Crystal & Space group & Case & Theory & Remark & Result & observed \\
\hline
trigonal SnIn4Te7 & P-3m1 & - & LDA & - & formation energy -0.25 eV atom⁻¹ & - \\
tetragonal BaZn2PtAu & I4mm & - & HSE & without LO-TO splitting & highest phonon wavenumber at q = 0 (without LO–TO splitting) 171 cm-1 & - \\
chalcopyrite magnesium silicon phosphide & - & at the lattice parameters of CdSiP2 & HSE & - & calculated minimum direct energy gap 2.206 eV & unstrained MgSiP2 (chalcopyrite, I-42d): band gap = 2.03 eV \\
Rb2HgTe & Fm-3m & - & HSE & - & formation energy -0.83 eV atom⁻¹ & - \\
rhombohedral CuSc2O & R3m & +3% (0001) biaxial strain, out-of-plane dimension fixed & HSE & - & calculated bandgap 0.00 eV & - \\
orthorhombic GaAlNP & Pmc2_1 & - & r²SCAN & - & lattice parameter a 3.515 Å; b lattice parameter 6.047 Å; lattice parameter c 5.683 Å; calculated density 3.896 g/cc; avg. NN distance r_NN 2.042 Å; shortest bond length from Al to its first coordination sphere 1.897 Å & - \\
tetragonal Sc3S4 & I4/mmm & +1.6% isotropic strain within the (100) plane & AM05 & - & calculated bandgap 0.00 eV & - \\
MgCd2HgS4 & Pm & -2.4% uniaxial strain along [001] & GGA-PBEsol & doubtful & static dielectric constant 10.4 & - \\
tetragonal RuCu8 & I4/mmm & - & MACE-MPA-0 (machine-learned potential) & - & polycrystalline shear modulus in the Voigt-Reuss-Hill approximation 52.37 GPa; E_VRH 140.2 GPa; stiffness matrix element C11 233.8 GPa; stiffness matrix element C12 77.52 GPa; stiffness matrix element C13 129.0 GPa; stiffness matrix element C33 166.6 GPa & - \\
Zr2PdPt3Al2 & P3m1 & - & HSE & - & volume per atom 17.0 Å³ per atom & - \\
orthorhombic GeClBr & Pnma & at the lattice parameters of GeClI & PBE0-1/3 & - & calculated bandgap 4.67 eV & - \\
orthorhombic BaCaZnBi2 & Cmc2_1 & - & PET-OMAD-S+D3(BJ) (machine-learned potential) & - & volume per atom 30.1 Å³ per atom & - \\
LaLi2InO4 & P-3m1 & - & SevenNet-0 (machine-learned potential) & - & stiffness matrix element C11 109.6 GPa; stiffness matrix element C12 61.20 GPa; stiffness matrix element C13 47.59 GPa; stiffness matrix element C33 175.7 GPa; stiffness matrix element C44 -5.53 GPa & - \\
rhombohedral ordered GaP0.4As0.4Sb0.2 & R3m & +1% isotropic strain within the (10-10) plane & GFN1-xTB (tight binding) & - & volume per atom 24.6 Å³ per atom & - \\
BaHgO2 & P63/mmc & - & HSE & - & calculated minimum direct energy gap 4.026 eV & - \\
PbGe2Si2 & R3m & - & PET-OMAD-S (machine-learned potential) & - & stiffness matrix element C44 24.10 GPa; Poisson's ratio (Hill) 0.295; isotropic aggregate V_P 4.189 km/s; polycrystalline shear wave velocity 2.259 km/s; Debye temperature from elastic constants 257.8 K & - \\